r2SCAN run on BaCa2P2 in P-3m1, +3% uniaxial strain along [11-20], other dimensions held finished: strain-induced change in total energy = 6.267 meV atom⁻¹, uniaxial tensile stress (negative in compression) = 2.123 GPa
SevenNet-0 (machine-learned potential) run on RhPt2Cu in Pmmm, no. 47, using the CoPt2Cu cell parameters finished: lowest zone-center optical phonon frequency (negative if imaginary) = 72.02 cm⁻¹
LDA run on MgZnO2 in P-6m2, at 3 GPa finished: average volume per atom = 10.8 Å^3/atom
PBEsol+SOC run on FeRh2In in Fm-3m finished: density of states within about 0.2 eV of the Fermi energy = 1.070 states/eV per atom, largest local spin magnetic moment μ_spin = 3.217 μ_B, largest orbital moment magnitude on any atom = 0.095 μ_B
PBEsol run on SbNO in P32, no. 145 (remark: doubtful) finished: relative permittivity ε_r (electronic contribution, averaged over directions) = 5.403, isotropically averaged refractive index n(λ → ∞) = 2.324
HSE06 run on NbAs in P4/nmm finished: density of states within about 0.2 eV of the Fermi energy = 0.331 states/eV per atom, mean magnitude of the group velocity on the Fermi surface = 4.137 10⁵ m/s
r2SCAN run on La2AsTe in R-3m, no. 166, biaxially strained by +1% in the (11-20) plane finished: lattice parameter c = 22.61 Å, density = 6.163 g/cm3, average nearest-neighbor distance = 3.121 Å, shortest As–neighbor distance in the first coordination shell = 3.059 Å, largest As–ligand distance in the first coordination shell = 3.086 Å, lattice strain Δd/d_0 of the (11-20) planes = -0.728 %
SCAN+rVV10 run on PbZnSe2 in I-42d, no. 122 finished: conduction-band effective mass = 0.37 m₀
HSE06 run on BaCuBSe3 in C2/m, at 6 GPa finished: average volume per atom = 21.6 Å^3/atom
HSE06 run on La2P in I41/amd, no. 141 finished: average volume per atom = 34.1 Å^3/atom
GFN1-xTB (tight binding) run on ordered AlP0.25As0.5Sb0.25 in P-42m, no. 111 finished: lowest zone-center optical phonon frequency (negative if imaginary) = 32.58 cm⁻¹
r2SCAN run on BaPbS2 in R-3m finished: Γ-point frequency of the computational cell's topmost phonon branch = 234.7 cm⁻¹
r2SCAN+D3(BJ) run on ordered FrBa0.5Sr0.5F3 in Fm-3m, no. 225, biaxially strained by -1% in the (111) plane finished: calculated E_gap = 6.32 eV
HSE06 run on ScAgSi in P-6m2, no. 187 finished: Debye temperature (elastic) = 410.2 K
PET-OMat-S (machine-learned potential) run on CrNb2CN2 in Immm, no. 71, biaxially strained by +3% in the (010) plane finished: Γ-point frequency of the computational cell's topmost phonon branch = 658.8 cm⁻¹, strain-induced change in total energy = 24.04 meV atom⁻¹, mean in-plane stress σ_∥ (positive = tensile) = 10.49 GPa
HSE06 run on ordered PbSnTe0.5S0.5Se in Pm, no. 6 finished: formation enthalpy = -0.44 eV atom⁻¹
r2SCAN run on YScIn2N4 in P2/m, no. 10 finished: conduction-band effective mass = 0.28 m₀
r2SCAN+SOC run on VWCN in P3m1, no. 156, +1.6% uniaxial deformation along [11-20] finished: density of states within about 0.2 eV of the Fermi energy = 0.181 states/eV per atom, mean magnitude of the group velocity on the Fermi surface = 2.706 10⁵ m/s, strain-induced change in total energy = 4.441 meV atom⁻¹, uniaxial tensile stress (negative in compression) = 9.201 GPa
MS-PBEl run on ordered CsNaSe0.5Te0.5 in P4mm, no. 99 finished: formation enthalpy = -1.10 eV atom⁻¹
r2SCAN run on Mn3Fe2NiAl6 in Cmmm, no. 65 (remark: doubtful) finished: density of states within about 0.4 eV of the Fermi energy = 0.465 states/eV per atom, degree of spin polarisation around E_F = -20.81 %, largest local spin magnetic moment μ_spin = 3.038 μ_B, mixing energy relative to MnFeAl2 and MnNiAl2 in the P4/mmm structure = -13.28 meV atom⁻¹
r2SCAN+SOC run on NbCuNi6 in Cmmm, -3% biaxial strain in the (001) plane finished: density of states within about 0.2 eV of the Fermi energy = 0.931 states/eV per atom, strain-induced change in total energy = 22.83 meV atom⁻¹, mean in-plane stress σ_∥ (positive = tensile) = -10.88 GPa
PBEsol run on YC in Cmcm, on the lattice of YB finished: density of states within about 0.2 eV of the Fermi energy = 0.509 states/eV per atom, mean magnitude of the group velocity on the Fermi surface = 4.436 10⁵ m/s, Drude plasma energy ħω_p averaged over directions = 4.418 eV, direction-averaged resistivity scaling figure of merit (ρ_0λ) = 13.44 10⁻¹⁶ Ω m²
AM05 run on ordered Hf0.5Zr0.5IrAs in P-4m2, no. 115 finished: mixing energy relative to ZrIrAs and HfIrAs in the F-43m structure = -0.382 meV atom⁻¹
r2SCAN run on Ti4MoCu3 in P4mm, no. 99 finished: average volume per atom = 14.6 Å^3/atom